An O atom (bonded to 2 In and 1 Zn; to 3 In and 1 Ga without the defect; 3.50 Å from the defect) at an O vacancy holding one H (charge -1; as H on metal; the missing O was bonded to 1 In, 1 Ga and 1 Zn; nearest metals Ga at 1.6 Å, In at 1.9 Å, Zn at 1.9 Å, Ga at 3.2 Å and In at 3.5 Å) in non-crystalline InGaZnO4 formed by cooling at 3 kelvin per picosecond was studied in HSE06 on r2SCAN geometries (remark: such values missed their lab check; a learned potential made the glass; metals trap two of the electrons, and in HSE06 such forms are almost never as stable as charge +1; includes a lasting rearrangement of the glass), where its C_Q (e²qQ/h) of ¹⁷O equals 3.80 MHz.
Within r2SCAN meta-GGA, an O atom (bonded to 1 Ga and 3 Zn; 2.71 Å from the defect) at an O vacancy holding one H (charge +1; as H on metal; the missing O was bonded to 1 In, 1 Ga and 2 Zn; nearest metals In at 2.0 Å, Zn at 2.1 Å, Zn at 2.3 Å, Ga at 2.5 Å and In at 3.6 Å) in amorphous In-Ga-Zn oxide (In:Ga:Zn = 3:2:1) (remark: such values missed their lab check; a learned potential made the glass; includes a lasting rearrangement of the glass) is found to have a C_Q (e²qQ/h) of ¹⁷O of -2.38 MHz and an asymmetry parameter η of the electric field gradient tensor of 0.72.